* hydroxylated m-ZrO2(-111) with 4.5 bridging OH/nm², reaction C2H5O* + H2O → EtOH + OH* at a full inhibitor layer of ethanol (bound by EtOH + OH* → C2H5O* + H2O; 4.5 per nm²), 1.33 nm² cell: ωB97M-V//r2SCAN+rVV10 (remark: r2SCAN+rVV10 missed its lab check on layers' densities and losses; other bonds change too) ΔE, separated reactants → separated products 0.37 eV, reaction energy for desorption of the gaseous product 0.65 eV
* amorphous MoO3 with 4.1 OH per nm² (a model of molybdenum's native oxide), reaction O-H* + HfCl4 → O-HfCl3* + HCl at a full inhibitor layer of pyridine (bound by pyridine → C5H4N* + H*; 2.0 per nm²), less one molecule per cell,, 1.46 nm² cell: rev-vdW-DF2//r2SCAN+rVV10 (remark: not checked against measurements; a structure isn't fully relaxed; one patch of a glass that a learned potential made) final-state energy with products adsorbed, relative to reactants at infinite separation -1.34 eV